First-principles data

| Formula | Symmetry | System | Functional | Remark | Result |
|---|---|---|---|---|---|
| tetragonal ordered Mg$_{0.25}$Cd$_{0.5}$Hg$_{0.25}$Te | I$\bar{4}$, tetragonal | - | r²SCAN | - | cell length a 6.569 Å; c lattice constant 12.97 Å |
| orthorhombic Mo$_{4}$C$_{3}$Si | Pmm2, orthorhombic | B incorporated on the C sublattice (B$_\text{C}$) (site 2 of 3), 16.7% B | vdW-DF | - | DOS near E$_{F}$ (about ±0.4 eV) 0.448 states/eV per atom |
| SnWS$_{2}$Se$_{2}$ | - | 2D sheet | BEEF-vdW | - | DOS near E$_{F}$ (about ±0.4 eV) 0.365 states/eV per atom |
| monoclinic Ni$_{3}$Fe$_{2}$Mn | C2/m, monoclinic | - | r²SCAN | - | DOS near E$_{F}$ (about ±0.2 eV) 0.895 states/eV per atom; electron spin polarization in an energy window around E$_{F}$ -67.72 %; maximum site-projected spin moment 3.619 Bohr magnetons |
| rhombohedral Pd$_{3}$Co$_{5}$ | R3m, rhombohedral | Cu incorporated on the Co sublattice (Cu$_\text{Co}$) (site 3 of 5), 20% Cu | PBEsol+DMFT | - | max. long-lived d moment (PM state) 1.780 Bohr magnetons; largest instantaneous d-electron local moment 1.941 Bohr magnetons |
| tetragonal Zn$_{2}$MgTe$_{3}$ | I$\bar{4}$m2, tetragonal | (100) surface plane, 8.7 Å film | LDA | doubtful: it includes the strain energy of another functional's geometry | surface energy γ 0.46 J m-2 |
| tetragonal BiCuAu$_{5}$ | P4/mmm, tetragonal | Ge incorporated on the Bi sublattice (Ge$_\text{Bi}$), 1 in 4 | r²SCAN | - | DOS near E$_{F}$ (about ±0.4 eV) 0.334 states/eV per atom |
| cubic Co$_{2}$MnGe | Fm$\bar{3}$m, cubic | As incorporated on the Co sublattice (As$_\text{Co}$), 12.5% As | GGA-PBEsol | - | DOS near E$_{F}$ (about ±0.4 eV) 0.556 states/eV per atom; electron spin polarization in an energy window around E$_{F}$ -3.78 %; net spin magnetic moment per cell 20 Bohr magnetons; maximum site-projected spin moment 3.083 Bohr magnetons |
| tetragonal Pt$_{3}$Cr | I4/mmm, tetragonal | neutral interstitial O (O$_\text{i}$), 32-atom cell | GGA-PBEsol | - | largest host-atom relaxation distance 0.253 Å |
| tetragonal LiNaTe | P4/nmm, tetragonal | (100) surface plane, 6.7 Å film | G0W0+BSE | - | exciton binding energy (lowest direct state) 0.886 eV; E$_{X}$ (lowest bright state) 2.985 eV |
| monoclinic InSr$_{2}$As$_{2}$ | Cc, monoclinic | - | TASK | - | DOS near E$_{F}$ (about ±0.4 eV) 0.198 states/eV per atom |
| alpha-PbO2-type tin(IV) oxide | Pbcn, orthorhombic | Mn incorporated on the Sn sublattice (Mn$_\text{Sn}$), 25% Mn | LDA | - | net spin magnetic moment per cell 3 Bohr magnetons; maximum site-projected spin moment 2.847 Bohr magnetons |
| tetragonal PtNiSi$_{4}$ | P4/mmm, tetragonal | - | HSE | - | DOS near E$_{F}$ (about ±0.4 eV) 0.206 states/eV per atom |
| ZrTi2Fe3 | P4/mmm | Co substituting for Fe (next to 6 Fe, 4 Ti and 4 Zr), 1 in 12 | r²SCAN | - | cell length a 3.012 Å; c lattice constant 9.142 Å; ⟨d$_{NN}$⟩ (dopant site, 14-fold coordination) 2.822 Å; ΔV$_{atom}$/V$_{atom}$ 1.037 % |
| tetragonal ordered Cu$_{2}$Si$_{0.25}$Ge$_{0.75}$ | I4mm, tetragonal | - | GGA-PBEsol | - | enthalpy of formation 0.01 eV/atom |
| orthorhombic Na$_{2}$KP | Pmmn, orthorhombic | neutral interstitial F (F$_\text{i}$), 32-atom cell | HSE | doubtful: a hybrid seldom loses a moment, so this one has probably kept a false state from its start | calculated largest eigenvalue gap in the neighborhood of the Fermi level 0.781 eV; calculated energy gap between occupied and unoccupied states 0.000 eV; net spin magnetic moment per cell 0.000 Bohr magnetons; maximum site-projected spin moment 0.092 Bohr magnetons |